Simulation summary

According to r2SCAN ΔSCF on r2SCAN+rVV10 geometries, a C atom (in CO; bonded to O, and to N and Ga of the surface) of reacted CO (turned into CH2NO (with NH2 from the slab, on Ga)) on GaN(10-10) with coadsorbed NH2 and H, one on each first-layer Ga and N atom, respectively (surface concentration Γ = 1.01 nm⁻²) (remark: not checked against measurements; other products may be lower) has an initial-state part of the C 1s shift (relative to C bonded to O in gaseous CO) of -0.98 eV.
According to r2SCAN ΔSCF on r2SCAN+rVV10 geometries, a C atom (in C2H6O2Sb; bonded to 3 H and C) of the adsorbed product of the step O-Sb(OEt)2* + H2O → O-Sb(OH)(OEt)* + EtOH (earlier: Sb(OEt)3 binds at O-H and loses OEt as EtOH) on α-cristobalite SiO2(101) with 4.9 single silanols per nm² (coverage 0.61 per nm²) (remark: not checked against measurements; the product may have lower forms) has an initial-state part of the C 1s shift (relative to C bonded to 3 H and C in gaseous Sb(OEt)3) of 0.76 eV.